[r2SCAN molecular dynamics] hydroxylated monoclinic HfO2(001), with 7.6 bridging OH per nm², then modified (OH replaced by F: 0.9 per nm²), recoil ejection of Hf from the surface, kick along the outward normal to the Hf atom, which has 5 Hf-O and 1 Hf-F bonds to the surface and lies 1.75 Å below the highest atom, 1.06 nm² cell at 0 K, one trajectory after a recoil of 17.22 eV, the departing fragment being the kicked atoms with any ligands that hung on them, less any that have broken away (remark: may be off, as the trajectory didn't conserve energy well): restoring force acting on the outgoing fragment, t = 135.95 fs = -0.39 eV/Å, restoring force acting on the outgoing fragment, t = 174.29 fs = -0.78 eV/Å, restoring force acting on the outgoing fragment, t = 211.62 fs = -1.16 eV/Å, restoring force acting on the outgoing fragment, t = 248.35 fs = 1.18 eV/Å